HSE06-D3(BJ)//r2SCAN+rVV10 predicts that the reaction O-[C5H15N2Si]* + MoCl5 → O-MoCl4* + [C5H15N2Si]Cl at a full inhibitor layer of tris(dimethylamino)(methyl)silane (bound by SiMe(NMe2)3 + H* → SiC5H15N2* + C2H7N; 1.4 per nm²), less one molecule per cell, on amorphous SiO2 with 4.1 OH per 100 Å² of surface (1.45 nm² surface unit cell) (remark: not checked against measurements; one patch of a glass that a learned potential made; the slab has a lower form) has an energy of the transition state with respect to the separated reactants of 1.86 eV, a reaction barrier from the adsorbed state of 3.18 eV, a reaction energy from the separated reactants to the adsorbed products of -0.42 eV and a ΔE, separated reactants → separated products of 0.24 eV.

RPBE//rev-vdW-DF2 predicts that the reaction Ti(N(CH3)2)2(NH)Cl* → Ti(N(CH3)2)2Cl* + NH* on N/Ti-terminated TiN(100) (remark: this method puts whole depositions too far uphill) has a ΔE_rxn (species adsorbed separately) of 1.74 eV.

ωB97M-V/SMD//B3LYP-D4 predicts that aq. HO2⁻ oxidation of GeH2(OH)-SnH3 (Ge-Sn bond, cluster model for GeSn) (oxidation in a single elementary step, 1 molar etchant, 3 more waters included explicitly) (remark: this method missed its lab check) has a reactant complex (RC) electronic energy relative to infinitely separated reactants of -38.7 kJ/mol, an electronic energy of the transition state relative to the separated reactants (Ge-O forms, Sn-O forms, Ge-Sn breaks, O-O breaks and H transfer) of 16.5 kJ/mol and an electronic energy change from the isolated reactants to the product complex of -395.7 kJ/mol.

PBEsol (partly with r2SCAN force constants) + T-matrix and Boltzmann transport predicts that a substitutional Al impurity at the Si site (AlSi) in 4H-SiC (P6_3mc, hexagonal) (4H polytype, Si(h) site, q = -1, no phonon-carrier scattering, defect concentration 1×10²⁰ cm⁻³) (remark: the same calculation in r2SCAN missed its lab check on dopants that give free carriers; the defect's scattering is probably a little low) has an avg. phonon-defect scattering rate (ΔIFC only, f = 2 THz) of 0.014 ns⁻¹, an avg. phonon-defect scattering rate (ΔIFC only, f = 3 THz) of 0.070 ns⁻¹, an avg. phonon-defect scattering rate (ΔIFC only, f = 4 THz) of 0.24 ns⁻¹, an avg. phonon-defect scattering rate (ΔIFC only, f = 6 THz) of 2.4 ns⁻¹, an avg. phonon-defect scattering rate (ΔIFC only, f = 8 THz) of 21 ns⁻¹ and an avg. phonon-defect scattering rate (ΔIFC only, f = 12 THz) of 21 ns⁻¹.

B2GP-PLYP-D3(BJ)//ωB97X-D3(BJ) gives electron-impact cracking of SiHFBrI gas to SiFBrI⁺ + H + 2e⁻ (remark: not checked against measurements) an E_th (thermochemical, 0 K) of 11.38 eV.

r2SCAN with spin–orbit coupling + Boltzmann transport with a constant mean free path gives Ge1 Ni2 (P6_3/mmc, hexagonal) (r2SCAN-relaxed structure) (remark: the same calculation in r2SCAN missed its lab check; the lattice has imaginary phonons at 295 K in one or more functionals) an ordinary R_H (B ∥ a, B → 0, 295 K) of 0.621 ×10⁻¹⁰ m³/C, a normal Hall coefficient at 295 K in a weak magnetic field parallel to c (negative for n-type conduction) of 0.881 ×10⁻¹⁰ m³/C and a direction-averaged initial slope dρ_H/dB of the ordinary Hall resistivity at 295 K (negative if electron-like) of 0.707 ×10⁻¹⁰ m³/C.

PW6B95-D3(BJ)//ωB97X-D3(BJ) predicts that the bimolecular oxidative-addition reaction between Ru(CO)3(g) and CH3OH(g) producing RuH(CH3O)(CO)3(g) (remark: the same calculation in ωB97M-V missed its lab check on activation energies) has an activation enthalpy ΔH‡ at 298 K for the singlet pathway from isolated reactants of -7.9 kJ/mol.

r2SCAN+rVV10 predicts that a surface Si atom (bonded to 2 Si, and to 2 O of the adsorbate; 0.5 Å above the adsorbate-free surface's top heavy atom) beside intact adsorbed RuO4 on Si(111) surface with each outermost Si atom capped by one H atom (areal coverage of 0.87 per square nanometer) (remark: at best metastable, as a reacted form is lower; a bond of the surface opens) has a Si–Si bond length of 2.35 Å, a minimum Si–O bond distance to the adsorbed species of 1.70 Å and a length of the longest silicon–oxygen bond to the adsorbed species of 1.71 Å.

rev-vdW-DF2 gives one molybdenum atom incorporated on the cobalt sublattice of CoSi at 4.3 Å below the Co/Si-terminated (100) face (remark: this method missed its lab check on pure metals; the clean slab may be magnetic) a formation energy of substitutional Mo on the Co site, referenced to solid Mo and ferromagnetic solid Co of 1.90 eV.

r2SCAN predicts that an In atom (neighbours O at 2.10, 2.11, 2.14, 2.19 and 2.33 Å; nearest metal Zn at 2.90 Å; 1.91 Å from the defect) at an O vacancy (charge +1; the missing O was bonded to 2 In, 1 Ga and 1 Zn; nearest metals In at 1.7 Å, In at 1.9 Å, Ga at 2.2 Å, Zn at 3.0 Å and Ga at 3.4 Å) in amorphous In-Ga-Zn oxide (In:Ga:Zn = 3:1:2) (remark: not checked against measurements; a learned potential made the glass; it may ionize in a larger cell; this method's Ga and In couplings were 30 to 70% too small in two measured radicals; the isotropic part lacks core polarization; this form is never the stable one in HSE06) has a ¹¹⁵In hyperfine tensor average (A_xx + A_yy + A_zz)/3 of 936 MHz, a weakest principal hyperfine coupling to the indium-115 nucleus of 892 MHz, a ¹¹⁵In A-tensor principal value (middle by absolute value) of 894 MHz and a strongest principal hyperfine coupling to the indium-115 nucleus of 1023 MHz.

HSE06 on r2SCAN+rVV10 geometries gives antipolar orthorhombic (Pbca) ZrO2 doped with 6.25 cat.% Ce (epitaxial constraint: polar phase (001), biaxial strain 0%, orientation of lowest energy for this phase, 1 SQS, Zr30Ce2O64) (remark: not checked against measurements) a highest occupied electronic level measured from that of the polar Pca2_1 film, with energies lined up at the anions of -0.12 eV and a conduction band minimum relative to that of the polar Pca21 film (aligned at the anions) of 0.04 eV.

r2SCAN predicts that a Ga atom (bonded to 5 O; 3.77 Å from the defect) at an O vacancy holding one H (charge +1; as H on metal; the missing O was bonded to 4 Ga; nearest metals Ga at 1.8 Å, Ga at 2.0 Å, Ga at 2.2 Å, Ga at 2.2 Å and Ga at 3.3 Å) in amorphous In-Ga oxide (In:Ga = 1:2) (remark: such values missed their lab check; a learned potential made the glass) has a ⁷¹Ga quadrupolar coupling constant C_Q of -14.3 MHz and an electric field gradient asymmetry parameter of 0.66.

r2SCAN gives slip by 1/6[11-2] on (111) in InP (F-43m) (in the glide set, under 3% compressive strain along the plane's normal, counting the work against that constant stress) a magnitude of the slip displacement vector of 2.412 Å.

rev-vdW-DF2//r2SCAN+rVV10 gives the reaction Hf(MeCp)2Me(OMe) → C14H19HfO* + H* (by C-H scission; Hf(MeCp)2Me(OMe) = methoxo(methyl)bis(methylcyclopentadienyl)hafnium) at a full inhibitor layer of butanal (bound by butanal → C4H7O* + ½ H2; 3.8 per nm²), less one molecule per cell, on bare Ru(0001) (1.57 nm² cell) (remark: not checked against measurements) an energy of the transition state with respect to the separated reactants of 0.18 eV, a reaction barrier from the adsorbed state of 1.10 eV, a ΔE_TS = E_TS(with inhibitor) − E_TS(without inhibitor), best site on each surface of 1.91 eV and a reaction energy from the separated reactants to the adsorbed products of -0.37 eV.

r2SCAN predicts that Ge (Fd-3m) (in uniaxial strain normal to (110), lateral lattice held) has a volume change at 18% tensile strain of 18.0 %, a volume change at 21% tensile strain of 21.0 %, a volume change at 24% tensile strain of 24.0 %, a volume change at 27% tensile strain of 27.0 % and a volume change at 30% tensile strain of 30.0 %.

r2SCAN predicts that an N dangling bond (backed by three Ga) with O in place of the N near the interface of Al2O3 on GaN(0001) (in the GaN, 1.2 Å away from interface 2 with Al2O3, nitrogen face (000-1)) (remark: one site in one model; shallow levels aren't counted) has an equilibrium defect charge state across the full band gap of GaN of 0.00 e.

scalar-relativistic r2SCAN predicts that the isolated neutral Ni–Sr diatomic system (lowest-energy electronic solution found, interaction potential in units of the bare nucleus–nucleus Coulomb energy) (remark: not checked against measurements) has a screening function at an interatomic distance of 0.6 Å of 0.0375, a screening function at an interatomic distance of 0.7 Å of 0.0246, a screening function at an interatomic distance of 0.8 Å of 0.0157, a screening function at an interatomic distance of 0.9 Å of 0.0102, a screening function at an interatomic distance of 1 Å of 0.00678 and a screening function at an interatomic distance of 1.1 Å of 0.00454.

r2SCAN-D4/SMD//B3LYP-D4 with no outer waters gives the aqueous conversion of [YF3(H2O)4] (capped octahedral, singlet) to [YF3(H2O)3] (octahedral, singlet) (water gained or lost referenced to the liquid) (remark: not checked against measurements) a standard-state Gibbs free energy change (25 °C) of 0.7 kJ/mol.

LAK on r2SCAN geometries predicts that hexagonal ZnO (P63mc) in which Al substitutes for 1.39% of the Zn (dopant concentration 5.9×10²⁰ cm⁻³) (neutral dopants arranged periodically, fixed undoped r2SCAN cell, without spin-orbit interaction) (remark: the same calculation in HSE06 missed its lab check) has a m*_opt ∥ c (undoped host, rigid bands, same n) of 0.389 mₑ and an optical effective mass perpendicular to the c axis (undoped host, rigid bands, same electron concentration) of 0.403 mₑ.

harmonic transition-state theory on RPBE//rev-vdW-DF2 predicts that the reaction Ti(CH3CH(CH3)O)3(CH3C(CH3)O)* → Ti(CH3CH(CH3)O)3* + CH3C(CH3)O* on Al-terminated γ-TiAl(110) (remark: the barrier may be too low, as DFT didn't follow the whole path) has a log10 of the forward rate constant in s⁻¹ at 200 °C of 3.8, a log10 of the forward rate constant in s⁻¹ at 300 °C of 5.5, a log10 of the forward rate constant in s⁻¹ at 400 °C of 6.7 and a lg(k_rev/s⁻¹) at 300 °C, site-normalised, unit coverages of 0.8.

HSE06 gives dangling bond on a germanium atom with two Ge and one O nearest neighbors, in the vicinity of the Al2O3/Ge(001) interface (d = 0.2 Å into Ge, interface 2: lower Ge(001)/Al2O3) (remark: one site in one model; a metastable level; this method failed its lab check on Si and SiC; includes rebonding) a mass-weighted displacement ΔQ between charge states +1 and 0 of 9.7 amu^½ Å.

HSE06-D3//r2SCAN+rVV10 predicts that SF4 adsorbed on amorphous Al2O3 with 7.2 OH per nm² (coverage 0.90 per nm², reacted: split into SOF2 (with O from the surface, unbound), HF (with H from the surface, unbound) and F (on Al), 2 S-F bonds opened) (remark: not checked against measurements; one small patch, and a learned potential made the glass; the surface is metastable, as it has a lower form; other products may be lower) has a reactive adsorption energy from the gas (negative if exothermic) of -2.89 eV.

r2SCAN with half a core hole gives an O atom (neighbours Zn at 1.93 Å (which has 4 O), Zn at 2.02 Å (5 O), Zn at 2.05 Å (4 O), In at 2.12 Å (5 O)) in amorphous In-Ga-Zn-O (In:Ga:Zn = 1:3:6) (sample 3, generated by quenching, no defect introduced, smeared by 1 eV, energy axis anchored to the peak position measured for ZnO) (remark: not checked against measurements; a learned potential made the glass) a peak absorption cross section at the oxygen K edge (1st peak out of 4) of 0.86 Mb, an oxygen K-edge photoabsorption cross section at peak 2 of 4 of 0.88 Mb, an O K-edge NEXAFS cross section at the 3rd of 4 maxima of 0.88 Mb and a photoabsorption cross-section σ at O K-edge peak 4 of 4 of 0.88 Mb.

RPBE//rev-vdW-DF2 predicts that the elementary step Ir(CO)3* + AlH3Cl* → IrH(CO)3* + AlH2Cl* on Al/Ir-terminated IrAl(110) (remark: a bond is so stretched that an adsorbate may be little more than its pieces) has an activation energy E_a (reference: reactants adsorbed separately) of 0.79 eV.